Formula, Space group, System, Functional, Remark, Result
WSi2 (C11b) (211) twin boundary with Mg on Si sites, -, "Si substitutional site, 2.0 Å off the boundary plane, 1 solute/0.85 nm²", DFT (r2SCAN), not checked against measurements, segregation energy from a substitutional site in bulk WSi2 (negative if bound) 0.21 eV
gas-phase reaction of Hf(N(CH3)2)4 with Si2H6 to form Hf(N(CH3)2)3(SiH3) and SiH3N(CH3)2, -, -, ωB97M-V//ωB97X-D3(BJ), not checked against measurements, reaction enthalpy at 298 K 32.0 kJ/mol; Gibbs energy of reaction at 100 °C and 1 bar 27.8 kJ/mol; Gibbs energy of reaction at 200 °C and 1 bar 26.2 kJ/mol; Gibbs energy of reaction at 300 °C and 1 bar 24.5 kJ/mol; Gibbs energy of reaction at 400 °C and 1 bar 22.8 kJ/mol
monoclinic ZrO2, P21/c, "Si_Zr-Hf_Zr, charge 0, atom: O with 1 Si at 1.64 Å, 1 Zr at 2.19 Å and 1 Hf at 2.21 Å, 1.6 Å from the defect", HSE06 ΔSCF on r2SCAN geometries, such values missed their lab check, core-level O 1s binding-energy shift (relative to the same site in the perfect crystal) 1.12 eV; core-level O 1s binding-energy shift (relative to the mean over O's sites in the perfect crystal) 0.87 eV
"hydroxylated monoclinic HfO2(-111), with 2.3 terminal OH and 2.3 bridging OH per nm²", -, "N atom (in C16H40N4Ta; bonded to C and Ta) of reacted Ta(NtBu)(NEt2)3 (turned into C16H40N4Ta (with H from the slab, on O)), coverage 0.57 per nm²", r2SCAN on r2SCAN+rVV10 geometries, other products may be lower, "Bader charge of N (ground state) -1.27 e; Bader charge of N (with the core hole, counting its charge) -1.15 e; adsorbate's gain of Bader electrons with the core hole (which overstates the charge transfer) 0.13"
3C-SiC, F-43m, "point defect Mn_Si, 3C polytype, charge -1, spin 2, about Cs symmetry, nucleus: C with 3 Si at 1.82 to 1.86 Å and 1 Mn at 2.01 Å, 2.01 Å from the atom with the most spin, mean of 2 alike", hybrid DFT (HSE06), -, isotropic ¹³C hyperfine coupling a -9.98 MHz; axial ¹³C hyperfine coupling b (A∥ = a + 2b) -1.38 MHz; net spin on the atom (in its Voronoi cell) -0.029 electrons; net s spin on the atom (in its PAW sphere) -0.007 electrons; net p spin on the atom (in its PAW sphere) -0.040 electrons
"W(110), with half a layer of O in threefold hollows (2×1)", -, "C atom (in C5MoO5; bonded to O and Mo; one of 5 alike) of reacted Mo(CO)6 (split into C5MoO5 (on O) and CO (on W)), coverage 0.88 per nm²", RPBE ΔSCF on r2SCAN+rVV10 geometries, not checked against measurements; other products may be lower, "core-level C 1s binding-energy shift (relative to C bonded to O and Mo in gaseous hexacarbonylmolybdenum, after adding the adsorbate-free surface's work function) -2.28 eV"
amorphous In-Ga-Zn oxide (In:Ga:Zn = 3:2:1), -, "O atom (bonded to 3 In; 2.47 Å from the defect) at interstitial H (charge -1; as H on metal; nearest metals Ga at 1.6 Å, In at 2.3 Å, Zn at 2.7 Å, In at 2.8 Å and In at 3.3 Å)", HSE06 on r2SCAN geometries, such values missed their lab check; a learned potential made the glass; usually not the lowest form at this charge, quadrupole coupling C_Q of ¹⁷O 6.38 MHz
amorphous InGaZnO4 generated with a cooling rate of 270 K/ps, -, "In atom (bonded to 5 O; 3.38 Å from the defect) at interstitial H (charge +1; as a hydroxyl; nearest metals Ga at 2.4 Å, Zn at 2.5 Å, Ga at 3.2 Å, Ga at 3.3 Å and In at 3.4 Å)", DFT (r2SCAN), "not checked against measurements; a learned potential made the glass; without the cell's charged background, about 0.2 eV higher per unit of positive charge; with the core hole its sign may differ", initial-state In 1s binding-energy shift (relative to its element's mean in the defect-free film) 0.23 eV; initial-state In 1s binding-energy shift (relative to the same atom without the defect) 0.01 eV
Pb2ZrTiO6, R3m, "Cr on Pb's site, on the 3a site with 9 O neighbours at a mean 2.77 Å, in the growth that favours it most, with chemical potentials relative to the elements of -2.4 eV for Cr and 0 eV for Pb", r2SCAN with HSE06 band edges, a lower state may be missing; not checked against measurements, formation energy with Fermi level at valence band top (charge +4) -3.25 eV; formation energy with Fermi level at valence band top (charge +3) -2.80 eV; formation energy with Fermi level at valence band top (charge +2) -0.80 eV; formation energy with Fermi level at valence band top (charge +1) -0.01 eV; formation energy with Fermi level at valence band top (charge 0) 2.15 eV; formation energy with Fermi level at valence band top (charge -1) 5.43 eV
α-Al2O3, R-3c, "Li on Al's site, net spin 0 μB at charge 0 and 1 μB at charge -1", HISS, one vibration describes it poorly; from an extrapolated curve; such values missed their lab check, "Huang Rhys factor (charge 0, from the geometry of charge -1) 26"
Cu2O, Pn-3m, "Zn on Cu's site next to Zn on Cu's site, charge 0, atom: Zn with 2 O at 1.96 Å and 1 Zn at 2.34 Å, part of the defect", r2SCAN ΔSCF, "such values missed their lab check, which had only other elements", initial-state part of the Zn 2p shift (relative to Zn on Cu's site at charge +1) -1.56 eV
4H-SiC(0001) with an overlayer of Al2O3, -, O atom (bonded to 3 Al at 1.80 to 1.95 Å; 4.8 Å from the defect's centre; 4.0 Å into the amorphous Al2O3 from the interface at the C face (000-1) of 4H-SiC) at an O vacancy (charge -1; spin moment 1 μB; 1.8 Å into the amorphous Al2O3 from the interface at the C face (000-1) of 4H-SiC) in a stack, PBEsol ΔSCF on HSE06 geometries, atoms' shifts narrowly missed their lab check; one small model of the interface; the mean of any spin-split line, core-level O 1s binding-energy shift (relative to the same atom without the defect) -0.17 eV
"lone chromium (Cr) atom on free-standing pristine monolayer 1H-WSe2, lattice stretched 6% in both in-plane directions", -, -, HSE06+rVV10 on r2SCAN+rVV10 geometries, the same calculation in r2SCAN+rVV10 missed its lab check, "binding energy (at its deepest site, against the free atom, positive if bound) 1.41 eV"
bare Si0.5Ge0.5(100) slab with surface dimers buckled in a p(2 × 2) pattern, -, "N atom (bonded to H and 2 Si, and to Si of the surface) of intact adsorbed SiMe3(NHSiMe3), adsorbate coverage of 0.82 per nm²", r2SCAN on r2SCAN+rVV10 geometries, one random arrangement of the alloy, "Bader charge of N (ground state) -2.00 e; Bader charge of N (with the core hole, counting its charge) -1.66 e; adsorbate's gain of Bader electrons with the core hole (which overstates the charge transfer) 0.23"
"Ru(0001)-p(2×2)-O (θ = 1/4, hcp sites)", -, "C atom (bonded to 2 H, C and Si) of intact adsorbed (3-aminopropyl)triethoxysilane, adsorbate coverage of 0.57 per nm²", r2SCAN+rVV10, -, shortest bond length C-H 1.09 Å; longest bond length C-H 1.10 Å; bond length C-C 1.54 Å; bond length C-Si 1.87 Å; height above the adsorbate-free surface's top heavy atom 2.7 Å
a shorted capacitor of polar (Pca21) Hf0.5Zr0.5O2 (111) between Rh(111) electrodes, -, "6 cation planes thick, ordered alloy, fcc Rh strained to fit the film, abrupt single-domain model, polarization counted from cubic fluorite, with 1/2 O added for each outermost cation at its top interface, polarized away from the top interface", r2SCAN+rVV10, not checked against measurements, out-of-plane electric field in the film (negative if it opposes the polarization) -2.9 MV/cm
Rh, Fm-3m, "tungsten atoms randomly occupying rhodium lattice sites, concentration of 5.8 per 100 host sites", DFT (PBEsol), -, shortest distance from W to the nearest W 2.82 Å; shortest distance from W to the nearest Rh 2.57 Å; shortest distance from Rh to the nearest Rh 2.62 Å
reaction NiCp(NO)(g) + SiCl4(g) + 5 H2(g) → NiSi(s) + CpH(g) + 4 HCl(g) + NH3(g) + H2O(g), -, -, r2SCAN+rVV10//rev-vdW-DF2, "this method missed its lab check, putting depositions too far uphill", electronic reaction energy -1.45 eV; reaction free energy with each gas at 1 bar (200 °C) -1.36 eV; reaction free energy with each gas at 1 bar (300 °C) -1.45 eV; reaction free energy with each gas at 1 bar (400 °C) -1.53 eV
amorphous In-Ga-Zn-O (In:Ga:Zn = 2:1:3), -, "O atom (bonded to 2 In and 2 Zn at 1.92 to 2.54 Å), sample 4, generated by quenching, no defect introduced", HSE06 on r2SCAN geometries, such values missed their lab check; a learned potential made the glass, quadrupole coupling C_Q of ¹⁷O 2.31 MHz
gaseous LaCl2(OEt)⁺, -, "doublet, cation of: dichloro(ethoxo)lanthanum", ωB97X-D3(BJ), -, zero-point energy 1.861 eV
near-interface C_Si in SiO2/4H-SiC (polar faces), -, "4H-SiC(000-1)/a-SiO2, C face, interface 2, 5.2 Å into a-SiO2, site coordinated by 4 O", DFT (r2SCAN), one site in one model; one charge is only metastable; not converged with the cell's size; the same calculation in HSE06 missed its lab check, transition level above valence band of 4H-SiC (0/-2) 3.29 eV
AlN (aluminum nitride), -, "point defect Re_Al, charge +3, spin 1/2, about Cs symmetry, nucleus: N with 1 Re at 1.88 Å and 3 Al at 1.99 to 2.01 Å, 1.88 Å from the atom with the most spin", PBEsol on HSE06 geometries, -, isotropic ¹⁴N hyperfine coupling a -0.81 MHz; axial ¹⁴N hyperfine coupling b (A∥ = a + 2b) 4.40 MHz; quadrupole coupling eQVzz/h of ¹⁴N -1.12 MHz; net spin on the atom (in its Voronoi cell) 0.085 electrons
silicon-doped AlSb (F-43m) with a dopant concentration of 5.4×10²⁰ atoms/cm³ (3.12% of the antimony replaced), -, "ordered neutral dopants, r2SCAN+rVV10 lattice parameters of the pristine host, spin-orbit coupling neglected", LAK on r2SCAN geometries, not checked against measurements, "band velocity relative to the undoped band's (corrected for the array's band folding, at the Fermi surface) 0.99; spectral weight kept by the unfolded band (at the Fermi surface) 99 %; share of the band on Si (at the Fermi surface) 2.3 %; share of the band on the replaced atom before doping (at the Fermi surface) 2.7 %"
"reconstructed hydroxylated tetragonal SrTiO3(001) with SrO termination, μ2-OH bridging two Sr plus lattice OH, after substitution of 1.7 OH/nm² by Br", -, "periodic surface cell, 1.21 nm² in area", HSE06//r2SCAN+rVV10, -, shift of the vacuum level from the unmodified surface (against the potential deep in the slab) 1.63 eV
reaction Cu(Me-amd)* → Cu* + Me-amd* on Al-terminated θ-CuAl2(001) precovered with 6.2 C2H5 per nm², -, "1.46 nm² cell, Me-amd: N,N'-dimethylacetamidinate", optB88-vdW//rev-vdW-DF2, "the same calculation in rev-vdW-DF2 missed its lab check on clean surfaces' barriers; the layer has a lower arrangement that the search missed; the barrier may be far too high, as the path may not begin at the reactant's lowest pose; the saddle has no imaginary mode on a rigid slab; the surface itself rearranges; the clean surface was searched harder than the layer", "energy of the transition state less that on the clean surface, both relative to the gas 1.96 eV"
wurtzite ZnO, P63mc, "Al on Zn's site next to Li on Zn's site, charge 0, Cs symmetry, local vibrational mode: the 2nd highest of 10", RPBE at r2SCAN's lattice, "its lab check passed, but had no case like this", harmonic wavenumber 687 cm-1
"amorphous SiO2 of ordinary density, built by bond switching", -, "one HCl molecule, at one cell's bottleneck, in a ring of 7 Si and 7 O atoms, centred 2.27 Å from the nearest atom of the undisturbed glass, closest contact H to O 1.92 Å", PBE0-D3(BJ) on r2SCAN+rVV10 geometries, "not checked against measurements; the glass is a bond-switching model; the top is approximate, as no saddle converged", "barrier to permeation (highest point of the easiest path through the glass, relative to the free gas) 1.05 eV; barrier to diffusion (highest point of the easiest path through the glass, relative to the lowest site) 1.40 eV"
amorphous In-Ga-Zn-O (In:Ga:Zn = 2:1:2), -, "In atom (with a share of the trapped electrons; neighbours O at 2.17, 2.20 and 2.42 Å; nearest metal Ga at 3.08 Å; 2.93 Å from the defect) at interstitial H (charge -1; as a hydroxyl; nearest metals In at 2.6 Å, In at 2.6 Å, Zn at 2.8 Å, In at 2.9 Å and Zn at 3.1 Å)", DFT (r2SCAN), "not checked against measurements; a learned potential made the glass; it may ionize in a larger cell; metals trap two of the electrons, and in HSE06 such forms are almost never as stable as charge +1; without the cell's charged background, about 0.2 eV higher per unit of positive charge; with the core hole its sign may differ", initial-state In 1s binding-energy shift (relative to its element's mean in the defect-free film) 0.09 eV; initial-state In 1s binding-energy shift (relative to the same atom without the defect) -0.07 eV
amorphous In-Ga oxide (In:Ga = 1:1), -, "O atom (neighbours In at 2.06 Å (which has 5 O), In at 2.11 Å (5 O), In at 2.14 Å (6 O)), defect-free, quenched sample 8, 1 eV broadening, energy scale calibrated to ZnO's measured peak", r2SCAN with a full core hole, such values missed their lab check; a learned potential made the glass, onset of the O K-edge absorption (where the cross-section reaches 0.25 Mb) 531.27 eV; centroid of the O K-edge absorption (over 528 to 548 eV) 538.22 eV; peak energy of the O K-edge absorption (1st of 3 peaks) 532.8 eV; peak energy of the O K-edge absorption (2nd of 3 peaks) 536.0 eV; peak energy of the O K-edge absorption (3rd of 3 peaks) 538.1 eV
intermediate of the gas-phase ligand exchange Pt(CH3)2(cod) + AlH(CH3)2 → PtH(CH3)(cod) + Al(CH3)3, -, "singlet, with both the old and the new bonds; cod: 1,5-cyclooctadiene", ωB97M-V//ωB97X-D3(BJ), not checked against measurements, enthalpy at 298 K relative to the separated reactants -76.1 kJ/mol
gaseous Fe(CO)3(NH3), -, name: amminetricarbonyliron, G0W0@ωB97X-D3(BJ)//ωB97X-D3(BJ), not checked against measurements, "binding energy of occupied level 13 (counted from the highest, with levels of like energy grouped) 18.0 eV; binding energy of occupied level 14 (counted from the highest, with levels of like energy grouped) 18.4 eV; binding energy of occupied level 15 (counted from the highest, with levels of like energy grouped) 18.4 eV; binding energy of occupied level 16 (counted from the highest, with levels of like energy grouped) 29.6 eV; binding energy of occupied level 17 (counted from the highest, with levels of like energy grouped) 33.8 eV"
amorphous In-Ga-Zn-O (In:Ga:Zn = 2:3:1), -, "O atom (bonded to 2 In and 1 Ga; to 2 In, 1 Ga and 1 Zn without the defect; 2.84 Å from the defect) at an O vacancy holding one H (charge -1; as H on metal; the missing O was bonded to 2 In, 1 Ga and 1 Zn; nearest metals In at 1.7 Å, Zn at 2.2 Å, Ga at 2.3 Å, In at 3.1 Å and Ga at 3.4 Å)", HSE06 on r2SCAN geometries, "such values missed their lab check; a learned potential made the glass; it may ionize in a larger cell; metals trap two of the electrons, and in HSE06 such forms are almost never as stable as charge +1", quadrupole coupling C_Q of ¹⁷O 6.01 MHz